DFT results

compound	space group	theory	result
BaPuO3	Pnma	r2SCAN+U	electrons per atom (filled shells, Ba 5p) 5.9; band centre from the valence band top (filled shells, Ba 5p) -12.09 eV; electrons per atom (filled shells, Pu 6d) 1.5; band centre from the valence band top (filled shells, Pu 6d) -3.63 eV; electrons per atom (filled shells, Pu 5f) 4.8; band centre from the valence band top (filled shells, Pu 5f) -1.54 eV
CuMn2(PO4)2	P-1, #2	r2SCAN with spin–orbit coupling	orbital moments (spins along [1 −0.77 0.49], Cu) 0.026 μB; orbital moments (spins along [0.64 1 −0.17], Cu) 0.023 μB